- BaMgAg [Pnma], (001) surface, 17.9 Å film: HSE06 (remark: doubtful: it includes the strain energy of another functional's geometry) E$_{surf}$ 0.5 J/m^2
- (110) chalcopyrite CuBSe$_{2}$ surface [I$\bar{4}$2d, No. 122], d$_{slab}$ = 7.4 Å: r2SCAN+D3(BJ)-ATM E$_{surf}$ 0.4 J/m^2
- In7AlPSb7 [Pm]: r2SCAN DOS near E$_{F}$ (about ±0.4 eV) 0.367 states/eV per atom
- Zn$_{4}$Ge$_{4}$SiAs$_{7}$ [P1, No. 1], middle impurity pair: HSE06 calculated width of the largest electronic gap close to E$_{F}$ 0.930 eV, calculated E$_{LUMO}$ − E$_{HOMO}$ 0.000 eV
- SbAsO$_{3}$ [P2$_{1}$/c, No. 14], nanosheet, layer count 3: r2SCAN+D3(BJ) calculated bandgap 4.0 eV
- (10$\bar{1}$0) intermetallic Cr$_{2}$Al surface [P$\bar{3}$m1, No. 164], d$_{slab}$ = 10.5 Å: r2SCAN (remark: doubtful) E$_{surf}$ 2.6 J/m^2
- MgSc2Au4In [R-3m], (11-20) surface, 4.7 Å film: r2SCAN work function 4.1 eV
- In$_{3}$P$_{2}$Sb [Cm, No. 8], Cd-for-In substitution (site 6 of 6), 1/18 substitution: HSE06 (remark: doubtful) substitution energy 0.8 eV
- Nb3Au [P4/mmm], (110) surface, 4.8 Å film: HISS work function 4.3 eV
- (11$\bar{2}$0) intermetallic MnFe$_{2}$Ni surface [P3m1, No. 156], d$_{slab}$ = 6.1 Å: HSE12s calculated bandgap 0.0 eV
- intermetallic Ti$_{2}$Ru$_{3}$IrAl$_{2}$ [P4/mmm, No. 123], neutral Ti vacancy, 32-atom supercell, elemental reference states: MS1 (remark: doubtful: it includes the strain energy of another functional's geometry) energy of formation 5.6 eV
- LiLa2RuO6 [P21/c], neutral O interstitial, 40-atom cell, from the pure elements: HSE06 (remark: not the ground state; doubtful: it includes the strain energy of another functional's geometry) energy of formation 1.7 eV
- SrCuGaSi2 [I-4m2]: r2SCAN formation energy from the elements -0.3 eV/atom
- Ta2NbWRu2 [Cmmm]: HISS DOS near E$_{F}$ (about ±0.2 eV) 0.306 states/eV per atom
- tantalum iron germanide (TaFeGe) [P6$_{3}$mc, No. 186], (11$\bar{2}$0) slab, d$_{slab}$ = 6.1 Å: PBEsol (remark: doubtful) net spin moment 0.3 Bohr magnetons per atom
- Ba2Ti5O9 [P4/mmm], neutral H interstitial, 32-atom cell, from the pure elements: r2SCAN+D3(BJ)-ATM energy of formation -0.8 eV
- SrSnS2 [Pmn21], neutral Sn vacancy, 32-atom cell: DD-RSH-CAM calculated width of the largest electronic gap close to E$_{F}$ 0.862 eV, calculated E$_{LUMO}$ − E$_{HOMO}$ 0.862 eV
- (001) intermetallic Zr$_{4}$Ag surface [I4/mmm, No. 139], d$_{slab}$ = 10.6 Å: HISS work function 3.9 eV
- BaLa2Se3 [P-3m1], (10-10) surface, 15.0 Å film: AM05 work function 2.3 eV
- intermetallic FeNiZn$_{2}$ [P4/mmm, No. 123]: r2SCAN net spin moment 0.6 Bohr magnetons per atom
- (010) intermetallic AuZn$_{5}$ surface [P2$_{1}$/m, No. 11], d$_{slab}$ = 12.0 Å: HSE12s (remark: doubtful) DOS near E$_{F}$ (about ±0.2 eV) 0.232 states/eV per atom
- infinite-layer SrCuO2 [P4/mmm], Fe substituting for Cu, 1 in 8: PBEsol DOS near E$_{F}$ (about ±0.4 eV) 0.195 states/eV per atom, spin polarisation of the electronic states near the Fermi level -6.84 %, total spin moment per cell 3.466 Bohr magnetons, largest single-site spin moment (m$_{max}$) 2.547 Bohr magnetons
- HoNi2B2C [I4/mmm]: PBEsol DOS near E$_{F}$ (about ±0.2 eV) 0.994 states/eV per atom, spin polarisation of the electronic states near the Fermi level -64.38 %, largest single-site spin moment (m$_{max}$) 3.660 Bohr magnetons
- scandium platinum selenide (Sc$_{6}$PtSe$_{2}$) [P$\bar{6}$2m, No. 189], neutral Se self-interstitial, supercell size: 27 atoms: r2SCAN maximum host-atom displacement 0.575 Å